Calculated properties

r²SCAN run on PdPbI6 (R-3m), +1.5% biaxial strain in the (0001) plane finished: volume = 44 A^3/atom